According to r2SCAN shifted to the HSE06 gap, EuSbF8 (P21/m, No. 11) has a long-wavelength refractive index of 1.46, a clamped-ion dielectric permittivity ε(∞) of 2.13, an optical constant n at 589 nm of 1.47, a long-wavelength birefringence of 0.039, a birefringence at 589 nm of 0.043 and an Abbe number (νd) of 88. According to r2SCAN+rVV10 shifted to the HSE06 gap, Ba3InCmS6 (R-3c, No. 167) has a long-wavelength refractive index of 2.35, a clamped-ion dielectric permittivity ε(∞) of 5.52, an optical constant n at 589 nm of 2.47, a long-wavelength birefringence of 0.085, a birefringence at 589 nm of 0.108 and an Abbe number (νd) of 15.